First-principles data

## Ti$_{5}$ZnSb$_{2}$ (space group I4/mcm)
r²SCAN+rVV10 results
negative of the reaction energy for F$_{2}$ uptake: 9.62 eV per molecule